Simulation summary

r²SCAN gives H at the (112̄1)[11̄00] symmetric tilt grain boundary of hcp Ru (energetically preferred interstitial position, 0.84 nm² of boundary area per solute atom) (remark: this method missed its lab check) a solute trapping energy relative to an interstitial site in bulk Ru, negative if trapped of 0.01 eV.
r²SCAN predicts that O at the Ru/TiN coincidence phase boundary, (0001) plane of Ru against the Ti-terminated (111) plane of TiN (most stable interstitial site, solute density one per 1.01 nm², cells matched 16:13 at the surfaces, in-plane twist 13.9°, TiN strains 0.3% and 0.3%) (remark: not checked against measurements; an idealized interface, with no sites tried inside the TiN) has a solute trapping energy relative to an interstitial site in bulk Ru, negative if trapped of -3.74 eV.
PBEsol gives interfacial H at coincident Ru(0001)/TaN(0001) (WC type, Ta-terminated) (Γ = 1/1.01 atoms/nm², 16:13 interface supercell, twisted by 13.9°, TaN lattice strained 2.2% and 2.2%) (remark: not checked against measurements; an idealized interface, with no sites tried inside the TaN) a segregation energy at the most stable site, relative to an interstitial site in bulk Ru (negative = favorable segregation) of -0.43 eV.